First-principles data

Q: What does DFT-r2SCAN give for hexagonal MnAu3 [P6_3/mmc]?
A: The maximum atomic magnetic moment μ_max is 4.36 μ_B, the magnetization is 0.00 T, the magnitude of the spin polarization at the Fermi level is 0.0 % and the energy of the lowest non-ferromagnetic order relative to the ferromagnetic state is -18 meV per magnetic atom.

Task: estimate the DFT-r2SCAN result for cubic Ti3Sb [Pm-3m].
Answer: maximum atomic magnetic moment μ_max 0.54 μ_B, magnetization 0.00 T, magnitude of the spin polarization at the Fermi level 0.0 % and energy of the lowest non-ferromagnetic order relative to the ferromagnetic state -14 meV per magnetic atom

Q: What does r²SCAN+U give for trigonal vanadium(II) fluoride [P-3m1]?
A: The maximum atomic magnetic moment μ_max is 2.28 μ_B, the magnetization is 0.00 T and the energy of the lowest non-ferromagnetic order relative to the ferromagnetic state is -7 meV per magnetic atom.

Task: estimate the DFT-r2SCAN result for orthorhombic MnPt2 [Pnma].
Answer: maximum atomic magnetic moment μ_max 4.05 μ_B, magnetization 0.00 T, magnitude of the spin polarization at the Fermi level 0.0 % and energy of the lowest non-ferromagnetic order relative to the ferromagnetic state -131.1 meV per magnetic atom

Task: estimate the DFT-PBE result for monoclinic Li7CuO5(O2)3 [Cm].
Answer: maximum atomic magnetic moment μ_max 0.34 μ_B, magnetization 0.06 T, magnitude of the spin polarization at the Fermi level 29 % and energy of the lowest non-ferromagnetic order relative to the ferromagnetic state 0.0 meV per magnetic atom

Q: What does DFT-r2SCAN give for hexagonal Mn2ReN3 [P6_3/mmc]?
A: The maximum atomic magnetic moment μ_max is 3.34 μ_B, the magnetization is 0.00 T, the magnitude of the spin polarization at the Fermi level is 0.0 % and the energy of the lowest non-ferromagnetic order relative to the ferromagnetic state is -493.7 meV per magnetic atom.

Task: estimate the DFT-r2SCAN result for orthorhombic CoPd4P [Cmcm].
Answer: maximum atomic magnetic moment μ_max 2.21 μ_B, magnetization 0.31 T, magnitude of the spin polarization at the Fermi level 2 % and energy of the lowest non-ferromagnetic order relative to the ferromagnetic state 18.5 meV per magnetic atom

Q: What does DFT-r2SCAN give for Fe3Ni4As4 [C2/m]?
A: The maximum atomic magnetic moment μ_max is 2.92 μ_B, the magnetization is 0.00 T, the magnitude of the spin polarization at the Fermi level is 0.0 % and the energy of the lowest non-ferromagnetic order relative to the ferromagnetic state is -58 meV per magnetic atom.